Simulation summary

With ωB97X-D3(BJ), we obtain for gaseous MoCl3(PMe3)2⁻ (triplet, anion of: trichlorobis(trimethylphosphine)molybdenum) a smallest Cl-Mo-P angle of 83 degrees, a largest Cl-Mo-P angle of 165 degrees and a P-Mo-P angle of 93 degrees.